{"formula": "Ce6Mg23Si", "sg": "Fm-3m", "xc": "r²SCAN", "reflectance at a wavelength of 450 nm [%]": 63, "reflectance at a wavelength of 550 nm [%]": 58, "reflectance at a wavelength of 633 nm [%]": 60, "reflectance at a wavelength of 650 nm [%]": 61}
{"formula": "Sc2InN", "sg": "Cmcm", "xc": "r²SCAN", "reflectance at a wavelength of 450 nm [%]": 44, "reflectance at a wavelength of 550 nm [%]": 43, "reflectance at a wavelength of 633 nm [%]": 45, "reflectance at a wavelength of 650 nm [%]": 46}
{"formula": "Na2MgRhO4", "sg": "P2/m", "xc": "r²SCAN", "reflectance at a wavelength of 450 nm [%]": 15, "reflectance at a wavelength of 550 nm [%]": 13, "reflectance at a wavelength of 633 nm [%]": 15, "reflectance at a wavelength of 650 nm [%]": 15}
{"formula": "Pt4Sr3Zn7", "sg": "C2/m, monoclinic", "xc": "r²SCAN", "reflectance at a wavelength of 450 nm [%]": 50, "reflectance at a wavelength of 550 nm [%]": 63, "reflectance at a wavelength of 633 nm [%]": 68, "reflectance at a wavelength of 650 nm [%]": 68}
{"formula": "ZrPdZn2", "sg": "F-43m", "xc": "r²SCAN", "reflectance at a wavelength of 450 nm [%]": 45, "reflectance at a wavelength of 550 nm [%]": 43, "reflectance at a wavelength of 633 nm [%]": 52, "reflectance at a wavelength of 650 nm [%]": 54}
{"formula": "CaCu2", "sg": "C2/m, monoclinic", "xc": "r²SCAN", "reflectance at a wavelength of 450 nm [%]": 50, "reflectance at a wavelength of 550 nm [%]": 55, "reflectance at a wavelength of 633 nm [%]": 61, "reflectance at a wavelength of 650 nm [%]": 63}
{"formula": "AlBa2Ge3", "sg": "Pmm2, orthorhombic", "xc": "r²SCAN", "reflectance at a wavelength of 450 nm [%]": 40, "reflectance at a wavelength of 550 nm [%]": 41, "reflectance at a wavelength of 633 nm [%]": 35, "reflectance at a wavelength of 650 nm [%]": 34}
{"formula": "Cu3P", "sg": "P-3m1", "xc": "r²SCAN", "reflectance at a wavelength of 450 nm [%]": 47, "reflectance at a wavelength of 550 nm [%]": 53, "reflectance at a wavelength of 633 nm [%]": 57, "reflectance at a wavelength of 650 nm [%]": 57}
{"formula": "spinel MnS4Yb2", "xc": "r²SCAN", "reflectance at a wavelength of 450 nm [%]": 18, "reflectance at a wavelength of 550 nm [%]": 12, "reflectance at a wavelength of 633 nm [%]": 14, "reflectance at a wavelength of 650 nm [%]": 14}
{"formula": "CaCuAu4Ga2", "sg": "R-3m", "xc": "r²SCAN", "reflectance at a wavelength of 450 nm [%]": 60, "reflectance at a wavelength of 550 nm [%]": 70, "reflectance at a wavelength of 633 nm [%]": 77, "reflectance at a wavelength of 650 nm [%]": 77}
{"formula": "IrAgZn2", "sg": "P4/mmm", "xc": "r²SCAN", "reflectance at a wavelength of 450 nm [%]": 46, "reflectance at a wavelength of 550 nm [%]": 52, "reflectance at a wavelength of 633 nm [%]": 54, "reflectance at a wavelength of 650 nm [%]": 55}
{"formula": "Ga3Nb2Pd", "sg": "P63/mmc, hexagonal", "xc": "r²SCAN", "reflectance at a wavelength of 450 nm [%]": 51, "reflectance at a wavelength of 550 nm [%]": 53, "reflectance at a wavelength of 633 nm [%]": 53, "reflectance at a wavelength of 650 nm [%]": 52}
{"formula": "Au2Ga4Zr3", "sg": "C2/m, monoclinic", "xc": "r²SCAN", "reflectance at a wavelength of 450 nm [%]": 49, "reflectance at a wavelength of 550 nm [%]": 49, "reflectance at a wavelength of 633 nm [%]": 52, "reflectance at a wavelength of 650 nm [%]": 52}
{"formula": "Au4NbTi", "sg": "P4/mmm, tetragonal", "xc": "r²SCAN", "reflectance at a wavelength of 450 nm [%]": 47, "reflectance at a wavelength of 550 nm [%]": 52, "reflectance at a wavelength of 633 nm [%]": 50, "reflectance at a wavelength of 650 nm [%]": 52}
{"formula": "ScZn4", "sg": "I4/mmm, tetragonal", "xc": "r²SCAN", "reflectance at a wavelength of 450 nm [%]": 49, "reflectance at a wavelength of 550 nm [%]": 48, "reflectance at a wavelength of 633 nm [%]": 57, "reflectance at a wavelength of 650 nm [%]": 59}
{"formula": "La2MgNi3As4", "sg": "P-4m2", "xc": "r²SCAN", "reflectance at a wavelength of 450 nm [%]": 44, "reflectance at a wavelength of 550 nm [%]": 46, "reflectance at a wavelength of 633 nm [%]": 45, "reflectance at a wavelength of 650 nm [%]": 45}